wurtzite ZnO, 180° domain wall, (21-30) wall plane, stepped IDB* (a kink each 2½ cells), propagating through movement of those kinks, under +3% c-plane biaxial strain / r2SCAN+rVV10 / mean Zn bond length inside a domain 1.988 Å / mean bond length of Zn at the wall 1.991 Å / Zn mean bond length (moving domain wall, transition state) 1.998 Å